HSE06 (partly with r²SCAN force constants) + T-matrix and Boltzmann transport predicts that the point defect Y_C in 4H-carborundum (4H polytype, quasi-cubic (k) C site, charge +3, Y relaxed off the site, like an interstitial beside a vacancy, no free-carrier scattering, 1e20 defects/cm³, averaged over directions) (remark: the same calculation in r2SCAN missed its lab check on dopants that give free carriers; from a small supercell, whose images affect the defect strongly) has a κ_lat at 300 K with the defects modeled as pure mass disorder of 188 W/m·K.